{"compound": "a Si dangling bond (backed by one Ge, one O and one Si) near the interface of HfO2/SiO2 on Si0.75Ge0.25(001) strained to Si", "system": "0.6 Å into the Si0.75Ge0.25 from interface 1, the upper (001) face of Si0.75Ge0.25 against SiO2, total charge 0, reaction: Si• + H2O → Si-OH + H", "method": "r2SCAN+rVV10", "remark": "one path at one site in one model; the released atom ends up bonded, not free; an end point may not be fully relaxed; the path dips below its start; not checked against measurements", "forward barrier [eV]": 0.36}
{"compound": "an O vacancy near the interface of Al2O3 on 4H-SiC(0001)", "system": "0.8 Å into the amorphous Al2O3 from interface 1, the Si face, (0001), of 4H-SiC against Al2O3, total charge +2, reaction: H in the O vacancy + H on a nearby anion → the vacancy + H2", "method": "DFT (r2SCAN)", "remark": "one path at one site in one model; not checked against measurements", "forward barrier [eV]": 0.71, "reverse barrier [eV]": 0.30, "reaction energy (final less initial state) [eV]": 0.41}
{"compound": "an In dangling bond (backed by two As and one O) near the interface of HfO2 on In-terminated InAs(001)", "system": "0.3 Å into the InAs from interface 1, the upper cation-terminated (001) face of InAs against HfO2, total charge 0, reaction: In• + HCl → In-Cl + H", "method": "DFT (r2SCAN)", "remark": "one path at one site in one model; the released atom ends up bonded, not free; the start is hardly a minimum; not checked against measurements", "forward barrier [eV]": 0.02}
{"compound": "Ge dangling-bond centre with two Ge and one Si neighbours near the interface of SiO2 and relaxed Si0.25Ge0.75(001)", "system": "0.5 Å into the Si0.25Ge0.75 from interface 2, total charge 0, reaction: Ge• + HF → Ge-F + H", "method": "HISS", "remark": "one path at one site in one model; the released atom ends up bonded, not free; not checked against measurements", "forward barrier [eV]": 1.41, "reverse barrier [eV]": 1.59, "reaction energy (final less initial state) [eV]": -0.18}
{"compound": "regular Si-O bond near the interface of SiO2-covered polar 4H-SiC faces (model 3)", "system": "0.2 Å into the amorphous SiO2 from interface 1, the Si face, (0001), of 4H-SiC against SiO2, total charge 0, reaction: Si-O + NH3 → Si-NH2 + H-O", "method": "r2SCAN+rVV10", "remark": "one path at one site in one model; the bonds that change differ from those named; not checked against measurements", "forward barrier [eV]": 2.05, "reverse barrier [eV]": 1.04, "reaction energy (final less initial state) [eV]": 1.01}
{"compound": "nitrogen dangling bond with two Si back-bond neighbors near the interface between nitrided SiO2 and Si(110)", "system": "0.3 Å into the amorphous SiO2 from interface 2, total charge 0, reaction: N-H + H′2 → N-H′ + HH′", "method": "hybrid DFT (HSE06)", "remark": "one path at one site in one model; this method missed its lab check", "forward barrier [eV]": 3.21, "reverse barrier [eV]": 3.21, "reaction energy (final less initial state) [eV]": 0.00}
{"compound": "unbroken Si-O bond near the interface of monoclinic HfO2(001) on top of amorphous SiO2", "system": "0.6 Å into the amorphous SiO2 from interface 1, total charge 0, reaction: Si-O + HF → Si-F + H-O", "method": "HISS", "remark": "one path at one site in one model; the bonds that change differ from those named; an end point may not be fully relaxed; not checked against measurements", "forward barrier [eV]": 1.88, "reverse barrier [eV]": 1.12, "reaction energy (final less initial state) [eV]": 0.77}
{"compound": "Ge dangling bond with two Ge and one O back bonds near the Ge(001)/Al2O3 interface", "system": "0.9 Å into the Ge from interface 1, the upper (001) face of Ge against Al2O3, total charge -1, reaction: Ge-H + H in a bond of the channel → bare Ge + H2", "method": "DFT (r2SCAN)", "remark": "one path at one site in one model; the reactants have a lower arrangement; not checked against measurements", "forward barrier [eV]": 0.51, "reaction energy (final less initial state) [eV]": -1.14}